rhombohedral SrAu12Al6 (No. 166) by r²SCAN → interband imaginary permittivity ε″ at 3 eV 5.8, interband imaginary permittivity ε″ at 5 eV 4.3